Compound, Symmetry, Method, Lightness in the CIE L*a*b* color space, CIE 1976 a* coordinate, b* (CIELAB color), CIELAB chroma C*
cubic perovskite SrFeO3, Pm-3m, r²SCAN+U, 56, 1, -13, 14
Hf2N3Sc2, "C2/m, monoclinic", r2SCAN, 78, -3, 4, 5
Pd15PtSn4, "P4/mmm, tetragonal", r2SCAN, 84, -2, 3, 4
SrRh2InSi, P4/nmm, r2SCAN, 79, 4, 4, 6